Task: estimate the GGA-PBEsol result for HfNbSi2 (space group Immm).
Answer: DOS near EF (about ±0.2 eV) 0.401 states/eV per atom and mean Fermi velocity ⟨vF⟩ 6.305 10⁵ m/s

Q: What does GGA-PBE give for Pb3ZrTi2O9 (space group Cm)?
A: The calculated direct gap Eg,dir is 2.559 eV.

Q: What does GGA-PBE give for HgZn2Sn (space group F-43m, #216) (P = 4 GPa)?
A: The atomic volume is 19.5 A^3/atom.

Q: What does GGA-PBE give for Ir5Ni (space group P-6m2, #187)?
A: The DOS near EF (about ±0.2 eV) is 1.347 states/eV per atom.

Task: estimate the vdW-DF-cx result for WVS2Se2 (space group P3m1, #156) ((0001) plane strained biaxially by +2%, remaining dimensions unchanged).
Answer: DOS near EF (about ±0.2 eV) 0.271 states/eV per atom, degree of spin polarisation around EF -54.65 % and highest spin magnetic moment among all atomic sites 0.857 Bohr magnetons

Task: estimate the r2SCANh result for BiAl3O6 (space group R3, #146).
Answer: calculated direct gap Eg,dir 3.918 eV

Q: What does RPBE give for ZrSi2O6 (space group C2, #5) (+2% uniaxial deformation along [100], cell otherwise fixed)?
A: The calculated direct gap Eg,dir is 5.277 eV.

Q: What does PBE+D3(BJ) give for NaCu2 (space group P6/mmm) (remark: doubtful)?
A: The mean Fermi velocity ⟨vF⟩ is 9.798 10⁵ m/s.

Q: What does SevenNet-0 (machine-learned potential) give for Bi2CrIrO6 (space group P4mm)?
A: The min. optical phonon freq. at Γ (imag. as negative) is -137.2 1/cm.

Q: What does GGA-PBEsol give for Mn2FeNi3 (space group Pmmm) (+2.25% shear strain between [010] and [100])?
A: The DOS near EF (about ±0.2 eV) is 0.999 states/eV per atom, the degree of spin polarisation around EF is -22.94 %, the highest spin magnetic moment among all atomic sites is 3.269 Bohr magnetons, the strain energy per atom is 2.161 meV per atom and the shear stress component is 2.691 GPa.

Q: What does WC give for Pt3Fe (space group Pm-3m, #221) (in the unit cell of Co3Fe)?
A: The magnetization M is 0.73 Bohr magnetons per atom.
In experiments on unstrained Pt3Fe (disordered, Fm-3m), the saturation moment per atom is 1 μB (disordered by plastic deformation, 24.9 at.% Fe).

Task: estimate the PBE0@PBE result for InGa5N6 (space group Cm, #8) (uniaxially strained by +1% along [100]).
Answer: calculated direct gap Eg,dir 3.039 eV

Q: What does r²SCAN give for GeZnO2 (space group P3m1, #156) (remark: doubtful: the gap is so narrow that the bands may be inverted)?
A: The CBM effective mass is 0.87 m0.

Task: estimate the DFT-LDA result for D019 YAl3 (space group P63/mmc) (-3.6% biaxial strain in the (0001) plane, other dimensions held).
Answer: min. optical phonon freq. at Γ (imag. as negative) 145.8 1/cm

Q: What does Stillinger-Weber (force field) give for ZnS (space group P63mc) (-1.6% biaxial strain in the (0001) plane)?
A: The strain energy per atom is 3.769 meV per atom and the direction-averaged in-plane stress σip (positive for tension) is -2.184 GPa.

Q: What does GGA-PBE give for SnGe4Te5 (space group I4/mmm)?
A: The E_f is -0.10 eV/atom.